DFT results

compound	system	functional	remark	out-of-plane zero-field polarization of the structure in the film's middle (counted from cubic fluorite) [μC/cm²]	electric displacement field in the film's middle [μC/cm²]	out-of-plane strain in the film's middle (relative to the bulk at the same in-plane lattice) [%]	mean out-of-plane polar cation-anion offset in the bulk [Å]
ferroelectric Pca2_1 Hf0.5Zr0.5O2(001) film sandwiched between Mo(110) electrodes under short-circuit conditions	8 cation planes thick, ordered alloy, bcc Mo strained to fit the film, abrupt single-domain model, polarization counted from cubic fluorite, with 1/2 O removed and 1/2 F added for each outermost cation at its top interface, polarized toward the top interface	r²SCAN+rVV10	not checked against measurements	55.0	54.6	-0.1	0.29